{"compound": "trigonal LaFeN2", "space_group": "P3121, no. 152", "system": "at 300 kelvin", "method": "DFT (r2SCAN)", "50% thermal conductivity accumulation frequency at 100 nm grain size [cm-1]": 67, "90% thermal conductivity accumulation frequency at 100 nm grain size [cm-1]": 141}
{"compound": "trigonal Ac2GeCl2", "space_group": "P-3m1, no. 164", "system": "at 600 kelvin", "method": "r2SCAN+rVV10", "50% thermal conductivity accumulation frequency at 100 nm grain size [cm-1]": 43, "90% thermal conductivity accumulation frequency at 100 nm grain size [cm-1]": 101}
{"compound": "monoclinic SrCrVO5", "space_group": "C2/c, no. 15", "system": "at 300 kelvin", "method": "r2SCAN+U", "50% thermal conductivity accumulation frequency at 100 nm grain size [cm-1]": 88, "90% thermal conductivity accumulation frequency at 100 nm grain size [cm-1]": 325}
{"compound": "orthorhombic LaAuOS", "space_group": "Cmme, no. 67", "system": "at 300 kelvin", "method": "DFT (r2SCAN)", "50% thermal conductivity accumulation frequency at 100 nm grain size [cm-1]": 69, "90% thermal conductivity accumulation frequency at 100 nm grain size [cm-1]": 332}
{"compound": "α-AgCuPO4", "system": "at 300 kelvin", "method": "DFT (r2SCAN)", "50% thermal conductivity accumulation frequency at 100 nm grain size [cm-1]": 50, "90% thermal conductivity accumulation frequency at 100 nm grain size [cm-1]": 234}
{"compound": "rhombohedral BiNi2ScO6", "space_group": "R3, no. 146", "system": "at 600 kelvin", "method": "r2SCAN+U", "50% thermal conductivity accumulation frequency at 100 nm grain size [cm-1]": 72, "90% thermal conductivity accumulation frequency at 100 nm grain size [cm-1]": 201}
{"compound": "monoclinic ZnMoO4", "space_group": "P21/c, no. 14", "system": "at 300 kelvin", "method": "DFT (r2SCAN)", "50% thermal conductivity accumulation frequency at 100 nm grain size [cm-1]": 49, "90% thermal conductivity accumulation frequency at 100 nm grain size [cm-1]": 195}
{"compound": "orthorhombic SrPdO3", "space_group": "Cmcm, no. 63", "system": "at 300 kelvin", "method": "DFT (r2SCAN)", "50% thermal conductivity accumulation frequency at 100 nm grain size [cm-1]": 140, "90% thermal conductivity accumulation frequency at 100 nm grain size [cm-1]": 344}
{"compound": "Ba3MnSn2O9", "space_group": "P-3m1", "system": "at 300 K", "method": "r2SCAN+U", "50% thermal conductivity accumulation frequency at 100 nm grain size [cm-1]": 88, "90% thermal conductivity accumulation frequency at 100 nm grain size [cm-1]": 241}
{"compound": "BaSr2AlO4F", "space_group": "I4/mcm", "system": "at 600 K", "method": "DFT (r2SCAN)", "50% thermal conductivity accumulation frequency at 100 nm grain size [cm-1]": 78, "90% thermal conductivity accumulation frequency at 100 nm grain size [cm-1]": 359}
{"compound": "orthorhombic Sr2NbWN5", "space_group": "Cmc21, no. 36", "system": "at 600 kelvin", "method": "DFT (r2SCAN)", "50% thermal conductivity accumulation frequency at 100 nm grain size [cm-1]": 75, "90% thermal conductivity accumulation frequency at 100 nm grain size [cm-1]": 287}
{"compound": "orthorhombic MgZnNI", "space_group": "Pnma, no. 62", "system": "at 300 kelvin", "method": "DFT (r2SCAN)", "50% thermal conductivity accumulation frequency at 100 nm grain size [cm-1]": 68, "90% thermal conductivity accumulation frequency at 100 nm grain size [cm-1]": 348}
{"compound": "monoclinic CeCuS2", "space_group": "P21/c, no. 14", "system": "at 300 kelvin", "method": "DFT (r2SCAN)", "50% thermal conductivity accumulation frequency at 100 nm grain size [cm-1]": 43, "90% thermal conductivity accumulation frequency at 100 nm grain size [cm-1]": 149}
{"compound": "hexagonal perovskite Ba3MgRu2O9", "system": "at 300 kelvin", "method": "DFT (r2SCAN)", "50% thermal conductivity accumulation frequency at 100 nm grain size [cm-1]": 65, "90% thermal conductivity accumulation frequency at 100 nm grain size [cm-1]": 245}
{"compound": "AgCoIrF6", "space_group": "P-31c", "system": "at 300 K", "method": "r2SCAN+U", "50% thermal conductivity accumulation frequency at 100 nm grain size [cm-1]": 45, "90% thermal conductivity accumulation frequency at 100 nm grain size [cm-1]": 152}
{"compound": "trigonal MgNiCoF6", "space_group": "P-31c, no. 163", "system": "at 600 kelvin", "method": "r2SCAN+U", "50% thermal conductivity accumulation frequency at 100 nm grain size [cm-1]": 89, "90% thermal conductivity accumulation frequency at 100 nm grain size [cm-1]": 232}
{"compound": "monoclinic Ba3HfV2O9", "space_group": "C2, no. 5", "system": "at 600 kelvin", "method": "r2SCAN+U", "50% thermal conductivity accumulation frequency at 100 nm grain size [cm-1]": 71, "90% thermal conductivity accumulation frequency at 100 nm grain size [cm-1]": 259}
{"compound": "hexagonal MgO", "space_group": "P63/mmc, no. 194", "system": "at 300 kelvin", "method": "DFT (r2SCAN)", "50% thermal conductivity accumulation frequency at 100 nm grain size [cm-1]": 255, "90% thermal conductivity accumulation frequency at 100 nm grain size [cm-1]": 402}
{"compound": "Sc2Te3", "space_group": "C2/m", "system": "at 600 K", "method": "r2SCAN+rVV10", "50% thermal conductivity accumulation frequency at 100 nm grain size [cm-1]": 45, "90% thermal conductivity accumulation frequency at 100 nm grain size [cm-1]": 119}
{"compound": "tetragonal ZnAu2O4", "space_group": "I41/amd, no. 141", "system": "at 300 kelvin", "method": "DFT (r2SCAN)", "50% thermal conductivity accumulation frequency at 100 nm grain size [cm-1]": 74, "90% thermal conductivity accumulation frequency at 100 nm grain size [cm-1]": 205}
{"compound": "tetragonal Cu4ZrTe4", "space_group": "I-42m, no. 121", "system": "at 600 kelvin", "method": "r2SCAN+rVV10", "50% thermal conductivity accumulation frequency at 100 nm grain size [cm-1]": 40, "90% thermal conductivity accumulation frequency at 100 nm grain size [cm-1]": 73}
{"compound": "chalcostibite-type CuSbSe2", "system": "at 300 kelvin", "method": "r2SCAN+rVV10", "50% thermal conductivity accumulation frequency at 100 nm grain size [cm-1]": 35, "90% thermal conductivity accumulation frequency at 100 nm grain size [cm-1]": 74}
{"compound": "trigonal Mg2Ga2Se4S", "space_group": "P-3m1, no. 164", "system": "at 600 kelvin", "method": "r2SCAN+rVV10", "50% thermal conductivity accumulation frequency at 100 nm grain size [cm-1]": 62, "90% thermal conductivity accumulation frequency at 100 nm grain size [cm-1]": 115}
{"compound": "La3CuGeSe7", "space_group": "P63", "system": "at 600 K", "method": "r2SCAN+rVV10", "50% thermal conductivity accumulation frequency at 100 nm grain size [cm-1]": 35, "90% thermal conductivity accumulation frequency at 100 nm grain size [cm-1]": 85}
{"compound": "monoclinic TiAs2O7", "space_group": "C2/c, no. 15", "system": "at 600 kelvin", "method": "DFT (r2SCAN)", "50% thermal conductivity accumulation frequency at 100 nm grain size [cm-1]": 76, "90% thermal conductivity accumulation frequency at 100 nm grain size [cm-1]": 287}
{"compound": "tetragonal FeTiSbO6", "space_group": "P42nm, no. 102", "system": "at 600 kelvin", "method": "r2SCAN+U", "50% thermal conductivity accumulation frequency at 100 nm grain size [cm-1]": 108, "90% thermal conductivity accumulation frequency at 100 nm grain size [cm-1]": 292}
{"compound": "CdAs2", "space_group": "P41212", "system": "at 300 K", "method": "r2SCAN+rVV10", "50% thermal conductivity accumulation frequency at 100 nm grain size [cm-1]": 36, "90% thermal conductivity accumulation frequency at 100 nm grain size [cm-1]": 100}
{"compound": "monoclinic Sn2S3", "space_group": "P21/m, no. 11", "system": "at 300 kelvin", "method": "r2SCAN+rVV10", "50% thermal conductivity accumulation frequency at 100 nm grain size [cm-1]": 46, "90% thermal conductivity accumulation frequency at 100 nm grain size [cm-1]": 136}
{"compound": "tetragonal Ba2SnO2Se2", "space_group": "I4/mmm, no. 139", "system": "at 300 kelvin", "method": "DFT (r2SCAN)", "50% thermal conductivity accumulation frequency at 100 nm grain size [cm-1]": 61, "90% thermal conductivity accumulation frequency at 100 nm grain size [cm-1]": 147}
{"compound": "cubic MgAl2S4", "space_group": "Fd-3m, no. 227", "system": "at 600 kelvin", "method": "DFT (r2SCAN)", "50% thermal conductivity accumulation frequency at 100 nm grain size [cm-1]": 91, "90% thermal conductivity accumulation frequency at 100 nm grain size [cm-1]": 262}
{"compound": "orthorhombic ordered Mg0.5Zn0.5F2", "space_group": "Pnc2, no. 30", "system": "at 600 kelvin", "method": "DFT (r2SCAN)", "50% thermal conductivity accumulation frequency at 100 nm grain size [cm-1]": 85, "90% thermal conductivity accumulation frequency at 100 nm grain size [cm-1]": 251}
{"compound": "Cd2Sn2Sb3P", "space_group": "C2", "system": "at 600 K", "method": "r2SCAN+rVV10", "50% thermal conductivity accumulation frequency at 100 nm grain size [cm-1]": 34, "90% thermal conductivity accumulation frequency at 100 nm grain size [cm-1]": 87}